Calculated properties

a (01$\bar{1}$1)-oriented AlGaNi$_2$Si surface (space group P3m1, trigonal) was studied in r2SCAN meta-GGA (remark: on the Al side of (01−11), next to Al and Ni), where its r2SCAN energy of H<sub>2</sub> fragments coadsorbed on neighboring sites equals -0.18 eV.
Within r2SCAN meta-GGA, ScZr<sub>4</sub>N<sub>4</sub> (310) (space group I4/m) (remark: on (310), next to Sc and Zr) is found to have a r2SCAN energy of H<sub>2</sub> fragments coadsorbed on neighboring sites of -1.26 eV.
TaMoO<sub>4</sub> (001) (space group Pbcn) was studied in r2SCAN meta-GGA (remark: on (001), next to Mo and O), where its r2SCAN energy of H<sub>2</sub> fragments coadsorbed on neighboring sites equals 0.09 eV.
Ta<sub>2</sub>V<sub>4</sub>O<sub>9</sub> (0001) (space group P-3c1) was studied in r2SCAN meta-GGA (remark: on (0001), next to V), where its r2SCAN energy of H<sub>2</sub> fragments coadsorbed on neighboring sites equals 0.36 eV.
NiCu<sub>11</sub>Ge<sub>4</sub> (001) (space group P2<sub>1</sub>/m) was studied in r2SCAN meta-GGA (remark: on the NiCuGe2 side of (001), next to Cu and Ni), where its r2SCAN energy of H<sub>2</sub> fragments coadsorbed on neighboring sites equals -0.85 eV.
Within r2SCAN meta-GGA, the (111) surface of Ca2SnO4 (space group Pbam) (remark: on (111), next to Ca and O) is found to have a r2SCAN energy of H<sub>2</sub> fragments coadsorbed on neighboring sites of -0.33 eV.
Within r2SCAN meta-GGA, GaSn<sub>2</sub>Sb (001) (space group I-42d) (remark: on the GaSb side of (001), next to Ga and Sb) is found to have a r2SCAN energy of H<sub>2</sub> fragments coadsorbed on neighboring sites of 0.12 eV.
MoRe<sub>2</sub>As<sub>7</sub> (113) (space group Cmce) was studied in r2SCAN meta-GGA (remark: on (113), next to Mo), where its r2SCAN energy of H<sub>2</sub> fragments coadsorbed on neighboring sites equals -0.38 eV.
a (221)-oriented Ga$_{10}$ZnPdTi$_4$ surface (space group P4/mmm, tetragonal) was studied in r2SCAN meta-GGA (remark: on (221), next to Ga, Ti and Zn), where its r2SCAN energy of H<sub>2</sub> fragments coadsorbed on neighboring sites equals -0.42 eV.
C49 ZrSi<sub>2</sub> (010) was studied in r2SCAN meta-GGA (remark: on (010), next to Si), where its r2SCAN energy of H<sub>2</sub> fragments coadsorbed on neighboring sites equals -0.32 eV.
C54-TiSi<sub>2</sub> (111) was studied in r2SCAN meta-GGA (remark: on (111), next to Si and Ti), where its r2SCAN energy of H<sub>2</sub> fragments coadsorbed on neighboring sites equals -0.20 eV.
MgPd<sub>2</sub>Zn<sub>2</sub> (01-11) (space group P-3m1) was studied in r2SCAN meta-GGA (remark: on (01−11), next to Pd and Zn), where its r2SCAN energy of H<sub>2</sub> fragments coadsorbed on neighboring sites equals -0.22 eV.
Within r2SCAN meta-GGA, Al<sub>3</sub>C (10-14) (space group R-3m) (remark: on (10−14), next to Al) is found to have a r2SCAN energy of H<sub>2</sub> fragments coadsorbed on neighboring sites of -0.26 eV.
The (110) surface of MgRhCuSn (space group F-43m) was studied in r2SCAN meta-GGA (remark: on (110), next to Cu and Rh), where its r2SCAN energy of H<sub>2</sub> fragments coadsorbed on neighboring sites equals -0.58 eV.
TiCuAuIn (112) (space group I-4m2) was studied in r2SCAN meta-GGA (remark: on (112), nearest to Au and Cu), where its r2SCAN energy of H<sub>2</sub> fragments coadsorbed on neighboring sites equals -0.56 eV.
The (210) surface of La2TiO5 (space group Pnma) was studied in r2SCAN meta-GGA (remark: on (210), next to La and O), where its r2SCAN energy of H<sub>2</sub> fragments coadsorbed on neighboring sites equals 0.64 eV.